DFT results

Within r²SCAN, CoCu4Al5 (space group C2/m) is found to have a formation energy of -0.25 eV/atom.
Within GGA-PBEsol, IrMg2Si2 (space group P4/mbm, tetragonal) is found to have a formation energy of -0.49 eV/atom.
Within GGA-PBEsol, the (100) face of GaIn2SeTe2 (space group I4mm, tetragonal) (film thickness 4.2 Å) is found to have a work function of 4.80 eV.
Within GGA-PBEsol, AlInBi4Se8 (space group P2/m) is found to have a density of states within about 0.4 eV of the Fermi level of 0.402 states/eV per atom.
Within r2SCAN0, vanadium incorporated on the Mo sublattice (site 1 of 2) in AlLiMo2O8 (space group P-1, triclinic) (1-in-8 replacement) (remark: doubtful) is found to have a computed widest gap near the Fermi level of 3.807 eV.
Within r²SCAN, O8Ti3V (space group Immm, orthorhombic) is found to have a net magnetic moment of 0.08 μB/atom.
Within HSE, the Cu_{Ag} defect (5-fold site) in Ag2O7S2 (space group P-1, triclinic) (1-in-8 replacement) is found to have a computed widest gap near the Fermi level of 3.511 eV and a computed gap between filled and empty levels of 3.511 eV.
Within r²SCAN, Sc2NiCu6 (space group C2/m) is found to have a lattice constant a of 11.73 Å, a lattice constant b of 3.635 Å, a lattice constant c of 6.022 Å, a density of 7.306 g/cm³, a mean distance to the nearest neighbour of 2.548 Å and a β of the conventional cell of 110.2 °.
A neutral In vacancy (site 2 of 2) in CsRbIn2O2 (space group Cm) (36-atom cell, from the pure elements) was studied in PBEsol+D3 (remark: doubtful: it includes the strain energy of another functional's geometry), where its formation energy equals 1.61 eV.
The (100) face of Au3Cu2Pd3 (space group Immm, orthorhombic) (film thickness 7.8 Å) was studied in vdW-DF3-opt2 (remark: doubtful: it includes the strain energy of another functional's geometry), where its surface energy equals 1.72 J/m2.
Pt substituting for V in Mg2VO4 (space group Fd-3m) (1 in 4) was studied in HSE, where its density of states within about 0.4 eV of the Fermi level equals 0.000 states/eV per atom, its net spin moment of the cell equals 5 μB and its largest spin moment on one atom equals 1.557 μB.
Within r²SCAN, the (110) face of ordered Hf0.5Zr2.5Ru2 (space group P4/mmm, tetragonal) (film thickness 9.1 Å) is found to have a mean distance to the nearest neighbour of 2.739 Å, a distance between the film's outermost nuclei of 6.987 Å and a shortest distance between two atoms of 2.651 Å.
Within SOGGA, the Sb_{Mo} defect in HfMoO4 (space group I41/amd, tetragonal) (1-in-4 replacement) is found to have a net spin moment of the cell of 5.001 μB and a largest spin moment on one atom of 1.691 μB.
Within r2SCAN+SOC, Si8TaTi4V3 (space group Pmm2, orthorhombic) is found to have a density of states within about 0.4 eV of the Fermi level of 0.562 states/eV per atom.
Within HSE, As5Ga6P (space group C2, monoclinic) is found to have a formation energy of -0.47 eV/atom.
AgPd5Zn4 (space group P4/mmm, tetragonal) was studied in r²SCAN, where its volume equals 14.3 Å³/atom.
The neutral Au_{As} defect in As2Au3K3 (space group R-3m, rhombohedral) (32-atom supercell, referenced to the pure elements) was studied in optB88-vdW (remark: doubtful: it includes the strain energy of another functional's geometry), where its formation energy equals 1.37 eV.
Within HISS, HfZrPd4In2 (space group P-6m2) is found to have a density of states within about 0.4 eV of the Fermi level of 0.439 states/eV per atom.
Within r²SCAN, the Pb_{Ag} defect in Ag2Si2Yb (space group I4/mmm, tetragonal) (1-in-10 replacement) is found to have a mean distance from the doped site to its 4 nearest neighbours of 2.760 Å and a change in volume per atom of 3.051 %.
Within GW (G0W0 from HSE06), corundum-type Ga2O3 is found to have a computed widest gap near the Fermi level of 5.485 eV and a computed gap between filled and empty levels of 5.485 eV. In experiments on it, the band gap is 5.1 eV (α, corundum).
A (110) film of Al2Se3 (thickness ≈ 7 Å) was studied in HSE, where its computed smallest direct gap equals 3.175 eV.
Within HSE, the neutral Cu_{i} defect in CaLi2Te4Th (space group P2/m, monoclinic) (calculated in a cell of 32 atoms) is found to have a computed widest gap near the Fermi level of 1.414 eV and a computed gap between filled and empty levels of 0.000 eV.
Within rev-vdW-DF2, As2Sb4Se3Te (space group Cm, monoclinic) is found to have a computed band gap of 0.00 eV.
Hg substituting for Zn in Rh4NiZnIn2 (space group P4/mmm) (1 in 4) was studied in r²SCAN, where its substitution energy equals 1.29 eV.